CsHI3 (space group P-1) by r2SCAN+rVV10 → energy of formation -0.7 eV per atom
Cs3YSc2Se6 (space group C2/m) by r2SCAN+rVV10 → energy of formation -1.9 eV per atom
K6P6O18·3H2O (space group P21/m) by DFT-r2SCAN → energy of formation -2.1 eV per atom [measured: K2H2P2O7 (phase not stated): formation enthalpy = -2815.8 kJ/mol, or -2.2449 eV/atom (298 K)]
NbPdZn (space group Cmcm) by DFT-r2SCAN → energy of formation -0.3 eV per atom
Al7Ge4La2Ni (space group P-421m) by DFT-r2SCAN → energy of formation -0.5 eV per atom
BiN9 (space group P-1) by r2SCAN+rVV10 → energy of formation 0.5 eV per atom
InO4Pd2 (space group I41/a) by DFT-r2SCAN → energy of formation -1.0 eV per atom
Rb4CrSe4 (space group P42/nmc) by r2SCAN+rVV10 → energy of formation -1.2 eV per atom
O4PaPu (space group I41/amd) by DFT-r2SCAN → energy of formation -3.9 eV per atom
F11Np2Sr (space group Ibam) by DFT-r2SCAN → energy of formation -3.9 eV per atom
HfMg3Zr3 (space group P63/m) by DFT-r2SCAN → energy of formation 0.0 eV per atom
BiHfTi3 (space group C2/m) by DFT-r2SCAN → energy of formation -0.1 eV per atom
InNb6Ta (space group Pm-3) by DFT-r2SCAN → energy of formation -0.1 eV per atom
Cu13MoS16Si3 (space group P-43n) by DFT-r2SCAN → energy of formation -0.5 eV per atom
C5Zr8 (space group P4332) by DFT-r2SCAN → energy of formation -0.8 eV per atom
YScS2 (space group R-3m) by DFT-r2SCAN → energy of formation -2.2 eV per atom